{"compound": "ScZrRhCu", "space_group": "F-43m", "method": "PET-OMAD-S (machine-learned potential)", "remark": "without LO-TO splitting", "highest-frequency Γ mode without LO–TO splitting [cm⁻¹]": 232}
{"compound": "V5Mo3", "space_group": "Cmmm", "method": "SevenNet-0 (machine-learned potential)", "remark": "doubtful: it relaxed to a cell whose proportions differ from the given one's by over 8%; without LO-TO splitting", "highest-frequency Γ mode without LO–TO splitting [cm⁻¹]": 259}
{"compound": "Fe4HfSi3", "space_group": "P4/mmm", "system": "biaxially strained by -1% in the (001) plane", "method": "DFT (PBEsol)", "remark": "without LO-TO splitting", "highest-frequency Γ mode without LO–TO splitting [cm⁻¹]": 438}
{"compound": "SrYSi4", "space_group": "I-4m2", "system": "constrained to the SrYAl4 lattice", "method": "r2SCAN meta-GGA", "remark": "without LO-TO splitting", "highest-frequency Γ mode without LO–TO splitting [cm⁻¹]": 390}